Relaxed structures from a DFT study of these cases:
- a Si dangling bond (backed by three Si) with added S near the interface of HfO2 on Si(001)
- a Si dangling bond (backed by three Si) near the interface of HfO2 on Si(001)

They can include metastable forms and reference structures, such as a clean host or a free molecule. Learned potentials proposed many of the starting structures, and made any amorphous part.

A periodic cell (H3Hf39O90SSi104, charge -1), relaxed in HSE06:
237
Lattice="10.8885 0 0 0 10.8885 0 -0.3885 -0.5417 31.6355" pbc="T T T"
O 6.59 9.643 0.056
O 1.428 9.401 0.172
O 1.25 4.177 0.311
Si 7.698 8.422 0.418
Si 0.22 10.487 0.409
Si 2.442 3.078 0.572
Si 5.52 10.813 0.556
Si 5.897 4.972 0.75
Si 0.029 5.212 0.665
Si 2.483 8.273 0.718
Si 7.534 3.203 0.81
Si 1.274 1.33 1.706
Si 9.406 9.487 1.73
Si 4.04 4.102 1.944
Si 6.75 6.816 1.909
Si 4.016 9.56 1.909
Si 6.665 1.388 1.984
Si 9.377 4.066 1.981
Si 1.211 6.781 1.969
Si 2.611 0.045 3.202
Si 8.126 -0.007 3.184
Si 10.791 2.627 3.185
Si 10.705 8.168 3.231
Si 5.283 2.696 3.347
Si 2.654 5.462 3.275
Si 8.107 5.51 3.326
Si 5.347 8.153 3.25
Si 1.225 9.548 4.548
Si 9.443 1.328 4.6
Si 1.264 4.042 4.552
Si 6.692 4.104 4.616
Si 3.977 6.825 4.636
Si 6.738 9.531 4.56
Si 3.93 1.341 4.664
Si 9.445 6.833 4.685
Si 5.353 -0.025 5.941
Si 8.068 2.713 5.935
Si -0.067 5.42 5.947
Si 2.584 8.186 5.935
Si 10.78 -0.015 5.969
Si 2.587 2.723 5.987
Si 5.331 5.451 5.986
Si 8.053 8.192 5.982
Si 1.232 1.359 7.329
Si 6.7 1.351 7.307
Si 3.965 4.082 7.341
Si 9.433 4.074 7.291
Si 1.266 6.797 7.322
Si 6.697 6.822 7.325
Si 3.972 9.514 7.292
Si 9.416 9.529 7.347
Si 2.614 -0.012 8.64
Si 8.079 5.448 8.637
Si 8.046 0 8.697
Si 5.338 2.705 8.676
Si 10.771 2.73 8.678
Si 2.614 5.446 8.706
Si 10.775 8.147 8.681
Si 5.31 8.157 8.671
Si 3.944 1.336 10.017
Si 9.417 1.377 10.036
Si 6.718 4.102 9.991
Si 9.425 6.774 10.042
Si 1.269 9.52 10.009
Si 6.657 9.514 10.037
Si 1.236 4.081 10.059
Si 3.987 6.798 10.063
Si -0.085 0.009 11.349
Si 5.277 -0.017 11.393
Si 2.6 2.693 11.388
Si 8.075 2.778 11.366
Si -0.098 5.448 11.446
Si 5.353 5.403 11.387
Si 8.008 8.108 11.357
Si 2.604 8.161 11.391
Si 6.629 1.452 12.629
Si 9.405 9.505 12.599
Si 3.983 4.033 12.731
Si 1.241 1.356 12.781
Si 9.424 4.085 12.818
Si 6.692 6.738 12.785
Si 1.304 6.8 12.797
Si 3.927 9.504 12.798
Si 8.032 0.062 13.79
Si -0.126 8.2 14.017
Si 5.325 2.713 14.134
Si 2.713 5.429 14.132
Si 5.293 8.089 14.106
Si 2.585 0.015 14.18
Si -0.059 2.747 14.184
Si 8.054 5.408 14.218
Si 6.718 9.614 15.13
Si 9.272 1.342 15.282
Si 9.531 6.802 15.431
Si 1.364 4.126 15.545
Si 1.183 9.515 15.466
Si 4.005 1.326 15.557
Si 6.655 4.03 15.608
Si 4.055 6.721 15.611
Si 1.937 7.459 16.219
Si 8.128 8.35 16.411
Si 10.333 -0.259 16.55
Si 5.568 -0.017 16.725
Si 7.71 2.28 16.773
Si 0.134 5.649 16.843
Si 2.939 2.966 16.893
Si 5.19 5.187 17.094
O 9.188 9.505 17.187
O 6.659 1.093 17.297
O 6.987 7.681 17.318
O 4.07 4.012 17.572
O 10.185 4.752 17.912
O 10.558 0.455 18.021
H 8.383 2.769 17.989
O 5.009 9.907 17.953
S 1.3 6.899 18.198
O 2.37 2.334 18.303
O 5.758 5.758 18.527
Hf 5.955 8.002 19.003
Hf 9.207 10.216 19.281
Hf 0.976 1.378 19.436
O 7.69 8.978 19.414
O 3.876 7.9 19.523
O 1.641 10.285 19.511
Hf 3.645 9.982 19.669
O 8.056 0.86 19.9
O 4.3 1.043 19.942
O 10.56 2.779 19.889
Hf 9.996 4.782 19.883
O 8.533 6.151 19.864
O 5.931 3.002 20.033
Hf 3.901 3.143 20.17
O 10.067 8.735 20.296
Hf 6.766 4.954 20.426
O 2.43 4.519 20.466
O 8.444 3.746 20.623
O 5.44 9.713 20.608
O 6.47 7.137 20.739
O 10.464 0.346 20.773
Hf 6.212 0.869 20.776
O 4.752 5.053 21.01
Hf 3.248 6.589 21.049
O 2.058 1.945 21.057
Hf 8.344 7.833 21.159
Hf 9.18 1.972 21.38
O 0.273 5.255 21.476
Hf 0.808 9.555 21.451
O 1.459 7.626 21.575
O 2.894 10.065 21.605
O 7.537 9.886 21.902
O 7.273 1.92 22.185
O 4.023 2.857 22.214
Hf 1.576 3.792 22.232
O 4.333 7.639 22.262
O 9.065 6.323 22.422
O 6.828 4.93 22.476
O 5.204 0.448 22.639
O 10.598 2.81 22.585
Hf 3.168 0.865 22.698
Hf 5.628 9.053 22.712
O 10.1 8.702 22.821
O 2.97 5.414 22.887
Hf 0.088 6.727 22.955
Hf 4.946 4.514 23.186
O 7.353 7.944 23.246
O 1.011 -0.308 23.27
O 9.198 0.729 23.379
O 1.988 2.23 23.64
Hf 8.551 9.733 23.699
O 0.8 5.022 24.022
Hf 7.763 5.986 24.007
Hf 0.175 1.45 24.073
Hf 6.71 1.484 24.079
O 1.57 7.698 24.321
O 5.916 3.239 24.39
O 3.261 -0.274 24.459
O 5.662 5.974 24.498
O 6.601 10.351 24.455
O 4.919 8.546 24.724
O 9.873 6.623 24.825
Hf 2.554 5.966 24.896
O 3.6 4.219 25.055
O 8.487 4.393 25.196
Hf 1.606 9.559 25.195
O 0.201 2.83 25.529
O 5.067 1.331 25.588
O 7.935 1.504 25.743
Hf 10.451 4.769 25.739
O 8.8 9.581 25.689
O 0.701 0.382 25.784
Hf 4.775 10.252 25.83
O 7.587 6.998 25.854
Hf 5.611 7.225 26.097
Hf 4.326 2.992 26.384
O 1.351 5.602 26.497
O 3.594 6.773 26.473
Hf 9.364 7.742 26.542
O 0.292 8.697 26.691
O 3.035 9.417 26.707
Hf 7.742 3.278 26.84
O 5.882 4.18 26.89
O 6.16 9.16 27.033
Hf 7.972 -0.137 27.278
Hf 0.439 1.801 27.342
O 2.458 2.672 27.338
O 9.725 3.357 27.341
O 9.86 5.963 27.496
O 4.442 0.293 27.93
O 9.787 0.458 27.85
O 7.088 1.699 28.011
Hf 2.231 6.575 28.066
O 6.007 6.734 28.146
O 8.863 8.867 28.198
O 1.394 0.171 28.524
Hf 3.052 9.857 28.65
O 4.686 2.934 28.749
O 7.777 4.329 28.723
O 3.606 5.257 28.703
Hf -0.126 9.685 28.671
Hf 5.787 4.866 28.883
O 1.606 8.381 28.921
Hf 10.023 4.586 29.013
O 6.93 -0.45 29.127
O 0.473 2.926 29.085
Hf 2.449 3.571 29.165
O 1.135 5.3 29.159
Hf 6.362 8.488 29.181
Hf 5.596 1.141 29.255
O 4.414 8.62 29.395
O 7.492 7.406 30.519
O 10.238 10.193 30.526
O 2.75 2.405 30.75
O 4.691 0.206 30.849
O 5.399 4.816 30.817
O 9.793 5.078 30.925
H 7.374 2.287 30.987
H 2.737 7.045 31.199

A periodic cell (H3Hf39O90SSi104, charge +1), relaxed in HSE06:
237
Lattice="10.8885 0 0 0 10.8885 0 -0.3885 -0.5417 31.6355" pbc="T T T"
O 1.368 9.383 0.187
O 1.209 4.162 0.308
Si 7.659 8.405 0.405
Si 0.183 10.495 0.412
Si 5.391 10.731 0.455
Si 2.422 3.09 0.563
Si 5.851 4.984 0.744
Si -0.001 5.205 0.663
Si 2.417 8.244 0.714
Si 7.469 3.2 0.77
Si 1.251 1.333 1.69
Si 9.352 9.497 1.709
Si 6.561 1.357 1.869
Si 9.326 4.05 1.945
Si 3.995 4.123 1.944
Si 6.715 6.814 1.905
Si 3.954 9.525 1.899
Si 1.157 6.768 1.978
Si 8.043 0.004 3.122
Si 2.573 0.042 3.182
Si 10.75 2.625 3.154
Si 5.308 8.147 3.237
Si 10.651 8.173 3.213
Si 5.24 2.68 3.297
Si 2.609 5.468 3.279
Si 8.073 5.497 3.302
Si 9.381 1.329 4.548
Si 1.214 4.04 4.532
Si 1.184 9.548 4.522
Si 6.692 9.539 4.53
Si 3.894 1.339 4.635
Si 6.652 4.089 4.576
Si 3.937 6.833 4.627
Si 9.403 6.828 4.662
Si 5.317 -0.017 5.915
Si 10.727 -0.011 5.922
Si 8.031 2.717 5.905
Si 5.294 5.444 5.948
Si 10.781 5.422 5.926
Si 2.55 8.202 5.92
Si 8.011 8.195 5.945
Si 2.548 2.723 5.952
Si 1.186 1.361 7.284
Si 6.665 1.357 7.277
Si 3.926 4.083 7.303
Si 9.391 4.076 7.268
Si 1.231 6.803 7.287
Si 6.657 6.822 7.284
Si 3.942 9.535 7.278
Si 9.378 9.531 7.306
Si 2.578 0.018 8.614
Si 5.303 2.716 8.638
Si 10.736 2.726 8.644
Si 8.034 5.457 8.606
Si 5.289 8.166 8.64
Si 10.743 8.156 8.637
Si 8.018 0.004 8.657
Si 2.582 5.454 8.664
Si 3.916 1.37 9.998
Si 9.382 1.373 10.003
Si 1.206 4.086 10.01
Si 6.676 4.106 9.961
Si 3.957 6.806 10.015
Si 9.393 6.786 9.995
Si 1.234 9.532 9.962
Si 6.645 9.524 10.009
Si -0.106 0.013 11.318
Si 8.036 2.776 11.325
Si 8.011 8.124 11.336
Si 2.585 8.186 11.331
Si 5.263 0.005 11.35
Si 2.573 2.745 11.377
Si 5.319 5.428 11.354
Si 10.739 5.434 11.383
Si 6.601 1.465 12.612
Si 9.396 9.529 12.605
Si 1.213 1.378 12.731
Si 3.96 4.092 12.742
Si 6.681 6.749 12.733
Si 1.259 6.81 12.687
Si 3.908 9.523 12.734
Si 9.384 4.08 12.77
Si 8.008 0.083 13.797
Si -0.157 8.138 13.975
Si 5.308 8.137 14.026
Si 2.591 0.055 14.1
Si -0.11 2.739 14.131
Si 5.294 2.731 14.124
Si 2.615 5.486 14.106
Si 8 5.384 14.164
Si 6.702 9.627 15.13
Si 9.263 1.341 15.292
Si 9.44 6.783 15.392
Si 1.162 9.568 15.362
Si 3.975 1.339 15.531
Si 1.319 4.093 15.493
Si 4.138 6.739 15.543
Si 6.638 4.024 15.598
Si 2.336 7.871 16.372
Si 8.09 8.357 16.43
Si 10.309 -0.274 16.572
Si 5.528 -0.009 16.718
Si 7.694 2.279 16.788
Si -0.006 5.537 16.762
Si 2.903 2.963 16.874
Si 5.185 5.17 17.104
O 9.183 9.48 17.179
O 6.626 1.1 17.278
O 6.939 7.677 17.304
O 4.025 4.031 17.498
S 1.283 6.931 17.889
O 4.941 9.907 17.91
O 10.57 0.415 18.028
H 8.359 2.777 18.005
O 10.222 4.781 17.994
O 2.307 2.318 18.243
O 5.724 5.749 18.523
Hf 5.959 7.988 19.05
Hf 9.225 10.196 19.321
O 7.721 8.939 19.399
Hf 1 1.372 19.471
O 3.87 7.892 19.515
O 1.664 10.272 19.504
Hf 3.666 9.997 19.708
O 8.078 0.85 19.91
O 4.331 1.048 19.936
O 10.547 2.747 19.884
O 8.543 6.105 19.878
Hf 10.003 4.746 19.994
O 5.966 2.996 20.056
Hf 3.939 3.143 20.273
O 10.093 8.707 20.316
O 2.47 4.53 20.493
Hf 6.799 4.925 20.49
O 5.488 9.697 20.584
O 8.468 3.718 20.726
O 6.492 7.103 20.745
O 10.492 0.32 20.786
Hf 6.238 0.858 20.797
O 2.094 1.954 21.066
O 4.793 5.039 21.067
Hf 3.307 6.598 21.122
Hf 8.364 7.821 21.187
Hf 9.208 1.926 21.438
O 0.315 5.248 21.514
Hf 0.838 9.547 21.488
O 1.502 7.613 21.572
O 2.919 10.055 21.617
O 7.602 9.861 21.889
O 7.292 1.881 22.224
O 4.055 2.847 22.272
Hf 1.622 3.801 22.29
O 4.388 7.668 22.295
O 9.116 6.324 22.429
O 6.872 4.913 22.524
O 5.214 0.41 22.641
O -0.244 2.805 22.592
Hf 3.172 0.828 22.764
O 10.174 8.712 22.849
Hf 5.685 9.083 22.768
O 3.015 5.432 22.925
Hf 0.138 6.736 22.993
O 7.408 7.941 23.249
O 1.082 -0.264 23.268
Hf 4.986 4.523 23.253
O 9.26 0.722 23.377
O 2.026 2.243 23.674
Hf 8.605 9.733 23.725
Hf 7.828 5.987 24.042
Hf 0.214 1.46 24.112
Hf 6.736 1.473 24.133
O 0.851 5.028 24.053
O 1.614 7.719 24.339
O 5.923 3.229 24.45
O 6.676 10.339 24.428
O 3.298 -0.285 24.502
O 5.727 5.982 24.527
O 9.924 6.631 24.843
O 4.974 8.57 24.758
Hf 2.597 5.996 24.949
O 3.648 4.251 25.085
O 8.543 4.398 25.23
Hf 1.652 9.557 25.28
O 5.109 1.303 25.612
O 0.259 2.844 25.558
O 8.866 9.595 25.707
O 0.736 0.384 25.806
O 7.984 1.504 25.757
Hf 10.512 4.783 25.779
O 7.651 7.029 25.853
Hf 4.775 10.244 25.915
Hf 5.677 7.237 26.12
Hf 4.397 3.002 26.388
O 1.405 5.656 26.543
O 3.652 6.823 26.487
Hf 9.416 7.753 26.578
O 0.349 8.693 26.739
O 3.053 9.472 26.798
Hf 7.81 3.275 26.878
O 5.95 4.174 26.914
O 6.224 9.172 27.055
Hf 8.027 -0.151 27.32
O 2.531 2.685 27.348
Hf 0.501 1.813 27.377
O 9.789 3.373 27.37
O 9.898 5.974 27.516
O 9.835 0.481 27.868
O 4.506 0.29 27.958
O 7.116 1.678 28.022
Hf 2.335 6.648 28.12
O 6.118 6.719 28.134
O 8.911 8.89 28.215
O 1.443 0.204 28.562
O 3.685 5.273 28.681
Hf -0.062 9.71 28.703
O 4.75 2.933 28.779
O 7.832 4.307 28.753
Hf 3.129 9.912 28.819
Hf 5.859 4.87 28.901
Hf 10.108 4.614 29.034
O 1.651 8.443 28.998
O 0.55 2.965 29.096
O 6.952 -0.46 29.182
Hf 2.526 3.606 29.165
O 1.215 5.349 29.182
Hf 6.373 8.47 29.193
Hf 5.649 1.145 29.28
O 4.396 8.45 29.278
O 7.501 7.378 30.518
O 10.231 10.234 30.53
O 4.469 -0.012 30.678
O 2.786 2.441 30.767
O 5.378 4.851 30.819
H 7.298 2.316 30.931
O 9.797 5.117 30.924
H 2.68 7.021 31.198
O 6.116 9.042 31.618
